Relaxed structures from a DFT study of dicobalt hexacarbonyl tert-butylacetylene adsorbed on amorphous Si3N4 with 4.3 NH2 and 4.3 NH per nm²

They can include metastable forms and reference structures, such as a clean host or a free molecule. Learned potentials proposed many of the starting structures, and made any amorphous part.

A slab (C12Co2H66N92O6Si62), relaxed in r2SCAN+rVV10 with the first 78 atoms held:
240
Lattice="14.8504 0 0 -0.2059 15.6823 0 0 0 33" pbc="T T F"
H 13.02 4.703 5
H 5.492 12.544 5
H 11.577 2.737 5.169
H 2.224 5.796 5.18
H 4.048 10.578 5.169
H 9.546 13.637 5.18
H 4.895 0.087 5.398
H 6.408 2.757 5.417
H 12.217 7.928 5.398
H 13.73 10.598 5.417
H 0.223 4.558 5.589
H 7.545 12.399 5.589
H 4.157 3.87 5.727
H 11.479 11.711 5.727
H 0.017 7.137 5.786
H 7.34 14.978 5.786
Si 12.192 3.86 5.898
Si 4.664 11.701 5.898
H 9.923 7.277 6.009
H 2.395 15.118 6.009
H 13.265 0.943 6.179
H 5.737 8.784 6.179
N 12.342 7.451 6.282
N 4.814 15.292 6.282
H 1.965 1.413 6.474
N 8.97 2.868 6.483
N 0.587 4.529 6.536
Si 2.178 5.07 6.478
H 9.287 9.254 6.474
N 1.441 10.709 6.483
N 7.909 12.37 6.536
Si 9.501 12.911 6.478
N 3.631 4.099 6.553
H 8.647 6.42 6.608
H 5.314 6.986 6.606
N 10.953 11.94 6.553
H 1.118 14.262 6.608
H 12.636 14.827 6.606
Si 7.124 2.7 6.714
N 10.98 4.927 6.706
Si 14.446 10.541 6.714
N 3.452 12.768 6.706
N 5.484 6.014 6.828
N 12.807 13.855 6.828
Si 10.975 6.671 6.867
Si 13.918 7.426 6.882
Si 3.447 14.512 6.867
Si 6.389 15.267 6.882
N 8.33 5.551 7.019
N 0.802 13.392 7.019
N 13.073 3.293 7.276
N 5.545 11.134 7.276
N 2.119 1.667 7.433
Si 9.514 4.366 7.401
N 9.441 9.508 7.433
Si 1.986 12.207 7.401
N 6.909 1.189 7.522
Si 13.011 1.568 7.501
N 14.232 9.03 7.522
Si 5.483 9.409 7.501
Si 4.238 5.205 7.707
Si 11.56 13.046 7.707
Si 14.318 4.451 7.774
Si 6.811 5.541 7.783
N 2.79 6.118 7.84
Si 6.79 12.292 7.774
Si 14.133 13.382 7.783
N 10.112 13.959 7.84
Si 9.845 1.893 7.914
N 6.641 3.792 7.904
Si 2.317 9.735 7.914
N 13.963 11.633 7.904
N 11.346 1.037 7.985
N 3.818 8.878 7.985
N 14.023 6.166 8.137
N 6.495 14.007 8.137
N 10.729 7.092 8.543
N 3.201 14.934 8.543
Si 3.139 1.027 8.628
N 14.388 1.168 8.56
Si 0.963 2.193 8.616
Si 10.461 8.868 8.627
N 6.86 9.009 8.559
Si 8.285 10.034 8.617
N 9.856 3.392 8.786
Si 2.903 7.546 8.838
N 2.334 11.232 8.788
Si 10.223 15.386 8.838
N 9.028 0.71 8.893
N 1.5 8.55 8.891
N 4.623 1.685 9
Si 5.543 3.096 9.041
N 0.446 3.79 8.998
N 11.946 9.524 8.997
Si 12.864 10.937 9.038
N 7.773 11.632 8.994
Si 7.381 1.085 9.217
Si 14.705 8.925 9.216
N 4.678 4.535 9.344
N 6.42 6.386 9.315
N 12 12.376 9.343
N 13.741 14.228 9.316
N 2.149 1.868 9.808
Si 13.801 6.344 9.823
N 9.472 9.706 9.809
Si 6.27 14.185 9.823
Si 14.515 0.032 9.896
Si 6.986 7.873 9.896
N 6.789 2.483 10.097
Si 11.024 6.259 10.102
N 14.11 10.323 10.092
Si 3.494 14.101 10.101
N 6.356 0.112 10.254
N 12.512 5.324 10.272
N 13.68 7.953 10.255
N 4.979 13.167 10.269
Si 10.179 3.412 10.446
Si 5.723 5.37 10.511
N 3.52 7.37 10.457
Si 2.659 11.259 10.451
Si 13.042 13.21 10.511
N 10.841 15.207 10.457
Si 4.926 1.014 10.616
Si 0.706 4.344 10.62
N 0.396 5.978 10.591
N 8.428 7.308 10.614
Si 12.251 8.858 10.614
Si 8.028 12.183 10.618
N 7.717 13.818 10.59
N 0.898 15.152 10.616
N 11.707 2.65 10.808
N 9.959 5.091 10.763
N 4.184 10.505 10.833
N 2.425 12.937 10.759
N 11.08 7.67 11.147
N 3.546 15.515 11.142
N 2.309 4.332 11.241
N 9.632 12.17 11.237
N 13.691 0.751 11.264
Si 11.938 0.941 11.267
Si 2.692 2.665 11.261
N 6.163 8.587 11.264
Si 4.413 8.79 11.275
Si 10.013 10.505 11.265
Si 12.731 3.966 11.376
N 7.167 4.754 11.375
Si 8.522 5.783 11.426
Si 5.212 11.826 11.399
N 14.486 12.594 11.373
Si 0.99 13.625 11.425
N 9.086 2.657 11.522
Si 7.446 3.07 11.544
Si 3.107 5.927 11.539
H 0.547 6.466 11.468
N 1.558 10.496 11.515
Si -0.08 10.91 11.534
Si 10.425 13.762 11.542
H 7.855 14.299 11.473
N 4.34 2.337 11.586
N 14.396 3.474 11.586
N 11.663 10.177 11.585
N 6.874 11.306 11.575
Si 2.142 0.119 11.841
Si 9.464 7.961 11.836
N 4.756 5.661 11.9
N 12.076 13.502 11.901
Si 14.694 1.885 12.225
H 9.493 2.052 12.227
Si 7.165 9.726 12.225
H 1.965 9.899 12.226
N 1.618 1.706 12.316
N 8.941 9.542 12.315
H 4.8 2.604 12.451
H 12.118 10.445 12.45
H 5.087 5.176 12.721
H 12.402 13.007 12.72
N 2.127 6.482 12.827
N 9.45 14.319 12.832
N 11.337 0.92 12.901
N 9.007 6.641 12.878
N 3.809 8.761 12.908
N 1.466 14.484 12.879
N 6.747 2.503 13.034
N 12.249 4.494 12.956
N 14.073 10.329 13.02
N 4.79 12.419 12.958
H 11.258 4.678 13.059
H 3.875 12.83 13.075
H 6.817 1.508 13.213
H 2.199 7.415 13.203
H 14.169 9.331 13.18
H 9.506 15.257 13.193
H 11.589 0.082 13.413
H 11.731 1.702 13.416
H 1.662 5.818 13.424
H 4.079 7.927 13.419
H 4.202 9.546 13.419
H 8.97 13.66 13.423
H 9.612 6.268 13.594
H 2.023 14.108 13.631
H 12.554 3.859 13.685
H 5.044 11.845 13.75
N 14.051 1.828 13.836
H 7.098 2.992 13.848
N 6.512 9.672 13.826
H 14.445 10.805 13.833
H 12.128 6.857 13.954
H 13.902 0.883 14.172
H 6.385 8.728 14.172
H 14.661 2.292 14.499
H 14.448 5.163 14.535
H 7.112 10.147 14.492
O 11.135 10.612 14.889
C 12.138 6.969 15.03
O 9.685 4.23 15.397
H 0.499 6.41 15.418
C 11.657 9.753 15.43
C 0.013 5.437 15.508
H 12.664 3.767 15.754
H 0.777 4.707 15.792
C 10.126 5.203 15.813
O 0.425 9.129 15.798
O 8.59 8.555 15.951
C 14.178 8.842 15.968
C 12.716 6.463 16.128
C 9.444 7.811 16.102
Co 12.516 8.421 16.272
Co 10.794 6.693 16.429
C 13.758 5.476 16.576
C 13.119 4.083 16.693
H 13.889 3.354 16.958
H 12.355 4.069 17.471
C 14.344 5.863 17.933
H 0.012 6.822 17.879
C 12.471 8.795 18.006
C 10.733 6.377 18.183
H 0.21 5.106 18.26
H 13.562 5.939 18.691
O 12.435 9.025 19.126
O 10.701 6.13 19.298

A slab (C12Co2H66N92O6Si62), relaxed in r2SCAN+rVV10 with the first 78 atoms held:
240
Lattice="14.8504 0 0 -0.2059 15.6823 0 0 0 33" pbc="T T F"
H 13.02 4.703 5
H 5.492 12.544 5
H 11.577 2.737 5.169
H 2.224 5.796 5.18
H 4.048 10.578 5.169
H 9.546 13.637 5.18
H 4.895 0.087 5.398
H 6.408 2.757 5.417
H 12.217 7.928 5.398
H 13.73 10.598 5.417
H 0.223 4.558 5.589
H 7.545 12.399 5.589
H 4.157 3.87 5.727
H 11.479 11.711 5.727
H 0.017 7.137 5.786
H 7.34 14.978 5.786
Si 12.192 3.86 5.898
Si 4.664 11.701 5.898
H 9.923 7.277 6.009
H 2.395 15.118 6.009
H 13.265 0.943 6.179
H 5.737 8.784 6.179
N 12.342 7.451 6.282
N 4.814 15.292 6.282
H 1.965 1.413 6.474
N 8.97 2.868 6.483
N 0.587 4.529 6.536
Si 2.178 5.07 6.478
H 9.287 9.254 6.474
N 1.441 10.709 6.483
N 7.909 12.37 6.536
Si 9.501 12.911 6.478
N 3.631 4.099 6.553
H 8.647 6.42 6.608
H 5.314 6.986 6.606
N 10.953 11.94 6.553
H 1.118 14.262 6.608
H 12.636 14.827 6.606
Si 7.124 2.7 6.714
N 10.98 4.927 6.706
Si 14.446 10.541 6.714
N 3.452 12.768 6.706
N 5.484 6.014 6.828
N 12.807 13.855 6.828
Si 10.975 6.671 6.867
Si 13.918 7.426 6.882
Si 3.447 14.512 6.867
Si 6.389 15.267 6.882
N 8.33 5.551 7.019
N 0.802 13.392 7.019
N 13.073 3.293 7.276
N 5.545 11.134 7.276
N 2.119 1.667 7.433
Si 9.514 4.366 7.401
N 9.441 9.508 7.433
Si 1.986 12.207 7.401
N 6.909 1.189 7.522
Si 13.011 1.568 7.501
N 14.232 9.03 7.522
Si 5.483 9.409 7.501
Si 4.238 5.205 7.707
Si 11.56 13.046 7.707
Si 14.318 4.451 7.774
Si 6.811 5.541 7.783
N 2.79 6.118 7.84
Si 6.79 12.292 7.774
Si 14.133 13.382 7.783
N 10.112 13.959 7.84
Si 9.845 1.893 7.914
N 6.641 3.792 7.904
Si 2.317 9.735 7.914
N 13.963 11.633 7.904
N 11.346 1.037 7.985
N 3.818 8.878 7.985
N 14.023 6.166 8.137
N 6.495 14.007 8.137
N 10.729 7.092 8.543
N 3.201 14.934 8.543
Si 3.139 1.027 8.629
N 14.389 1.167 8.558
Si 0.963 2.194 8.616
Si 10.46 8.867 8.629
N 6.86 9.01 8.558
Si 8.285 10.035 8.615
N 9.86 3.391 8.788
Si 2.901 7.545 8.837
N 2.335 11.232 8.788
Si 10.225 15.388 8.833
N 9.028 0.708 8.888
N 1.499 8.551 8.89
N 4.624 1.683 9.001
Si 5.542 3.095 9.04
N 0.446 3.79 8.997
N 11.945 9.525 8.999
Si 12.865 10.937 9.04
N 7.77 11.631 8.996
Si 7.383 1.086 9.217
Si 14.704 8.925 9.216
N 4.677 4.535 9.342
N 6.417 6.389 9.312
N 12 12.377 9.344
N 13.745 14.227 9.316
N 2.149 1.867 9.807
Si 13.796 6.343 9.823
N 9.47 9.709 9.808
Si 6.272 14.187 9.824
Si 14.519 0.032 9.895
Si 6.986 7.874 9.893
N 6.791 2.486 10.093
Si 11.02 6.258 10.103
N 14.112 10.324 10.095
Si 3.492 14.102 10.102
N 6.36 0.114 10.257
N 12.507 5.324 10.272
N 13.679 7.953 10.254
N 4.981 13.17 10.275
N 10.848 15.212 10.449
Si 10.181 3.413 10.451
Si 5.718 5.373 10.507
N 3.515 7.369 10.457
Si 2.656 11.259 10.452
Si 13.046 13.211 10.511
Si 4.928 1.013 10.619
Si 0.702 4.34 10.621
N 0.392 5.975 10.592
N 8.428 7.312 10.613
Si 12.248 8.854 10.615
Si 8.027 12.182 10.619
N 7.716 13.815 10.588
N 0.903 15.151 10.615
N 11.707 2.662 10.835
N 9.952 5.091 10.764
N 4.182 10.505 10.839
N 2.424 12.936 10.759
N 11.074 7.672 11.142
N 3.548 15.512 11.146
N 2.307 4.329 11.238
N 9.631 12.173 11.241
N 13.694 0.749 11.262
Si 11.944 0.949 11.27
Si 2.692 2.663 11.262
N 6.16 8.587 11.26
Si 4.409 8.786 11.273
Si 10.013 10.505 11.262
Si 12.735 3.983 11.403
N 7.162 4.76 11.365
Si 8.516 5.787 11.424
Si 5.211 11.827 11.396
N 14.486 12.593 11.376
Si 0.989 13.625 11.427
N 9.077 2.632 11.505
Si 7.446 3.078 11.538
Si 3.1 5.922 11.54
H 0.526 6.462 11.472
N 1.556 10.492 11.516
Si -0.082 10.909 11.541
Si 10.431 13.768 11.523
H 7.882 14.306 11.461
N 4.34 2.336 11.586
N 14.399 3.466 11.584
N 11.661 10.178 11.585
N 6.873 11.305 11.581
Si 2.143 0.116 11.846
Si 9.464 7.959 11.841
N 4.752 5.663 11.897
N 12.078 13.505 11.899
Si 14.697 1.882 12.226
Si 7.164 9.72 12.22
H 1.97 9.904 12.231
N 1.622 1.704 12.317
H 9.499 2.112 12.266
N 8.94 9.546 12.318
H 4.806 2.598 12.448
H 12.121 10.439 12.45
H 5.082 5.182 12.721
H 12.405 13.017 12.72
N 2.137 6.469 12.842
N 9.436 14.36 12.785
N 11.366 0.909 12.916
N 8.99 6.643 12.878
N 3.802 8.753 12.905
N 1.461 14.481 12.879
N 6.742 2.576 13.042
N 12.306 4.564 12.965
N 14.068 10.344 13.031
N 4.792 12.418 12.966
H 11.377 4.941 13.089
H 3.882 12.851 13.059
H 9.582 15.291 13.15
H 2.158 7.413 13.191
H 14.161 9.355 13.232
H 11.687 0.08 13.406
H 6.943 1.647 13.389
H 11.765 1.7 13.414
H 1.602 5.818 13.392
H 4.039 7.902 13.404
H 4.223 9.515 13.428
H 9.057 13.706 13.45
H 9.542 6.262 13.632
H 2.007 14.118 13.645
H 4.953 11.761 13.719
N 14.057 1.812 13.836
H 6.906 3.24 13.787
H 12.573 3.987 13.751
N 6.505 9.639 13.823
H 14.368 10.865 13.845
H 7.204 15.196 13.94
H 6.363 8.686 14.137
H 13.934 0.864 14.174
H 14.657 2.291 14.499
H 7.099 10.099 14.502
H 7.802 12.32 14.559
O 9.417 2.982 15.009
C 7.299 15.299 15.012
O 3.713 15.224 15.099
C 9.156 1.973 15.477
H 9.278 12.713 15.475
C 8.266 12.311 15.55
H 5.52 12.709 15.573
C 4.675 15.55 15.622
O 11.133 14.768 15.751
H 8.358 11.273 15.882
C 10.115 15.266 15.915
C 7.372 14.536 16.113
Co 8.803 0.39 16.24
C 6.206 2.128 16.225
O 6.123 3.267 16.154
Co 6.365 0.37 16.406
C 5.985 12.546 16.546
C 7.417 13.103 16.558
H 6.008 11.472 16.747
H 5.373 13.025 17.312
C 8.997 0.632 17.987
C 8.014 12.969 17.958
H 9.054 13.299 17.973
C 6.008 0.071 18.129
H 7.983 11.926 18.278
H 7.456 13.562 18.684
O 9.1 0.78 19.116
O 5.538 15.535 19.219
